Computed values

Formula; Space group; System; Functional; E_vac − EF [eV]; experiment
(0001) Mn2Tm surface; #194; terminated by a half layer of Mn, with Tm beneath; r2SCAN; 2.97; -
(110) Ca4MgRh surface; #15; Mg-terminated, with Ca beneath; r2SCAN; 3.05; -
(130) ordered TiGe0.5Si1.5 surface; #20; Ti2GeSi3-terminated, with Ti2GeSi3 beneath; r2SCAN; 4.12; -
Ba8CuIn2; C2/m; (010) surface, ending in Ba8CuIn2 over Ba8CuIn2; r2SCAN; 2.52; -
(110) Co4Si surface; #87; terminated by a half layer of Si, with Co beneath; r2SCAN; 4.76; -
hcp Co; P63/mmc; (10-10) surface, ending in Co over Co; r2SCAN; 4.75; Co (P63/mmc): work function = 5 eV (approximate mid-value of reported values)
(001) HfN4Ti4 surface; #87; HfN4Ti4-terminated, with HfN4Ti4 beneath; r2SCAN; 2.80; -
(101) FePd2 surface; #139; Pd-terminated, with Pd beneath; r2SCAN; 4.53; -